Q: What does LAK on r2SCAN geometries give for an H atom (of a hydroxyl; nearest O at 0.971 and 2.50 Å; its O has Zn at 2.00 Å (which has 4 O), In at 2.33 Å (5 O), In at 2.48 Å (4 O)) at interstitial H (charge -1; as a hydroxyl; nearest metals Zn at 2.5 Å, In at 2.8 Å, Ga at 2.9 Å, In at 2.9 Å and Ga at 3.5 Å) in low-density a-InGaZnO4 model with ρ = 4.75 g·cm⁻³ (remark: such values missed their lab check, which had only other elements; a learned potential made the glass; it may ionize in a larger cell; metals trap two of the electrons, and in HSE06 such forms are almost never as stable as charge +1; includes a lasting rearrangement of the glass)?
A: The electric quadrupole coupling constant C_Q of the ²H nucleus is 0.291 MHz and the ηQ is 0.03.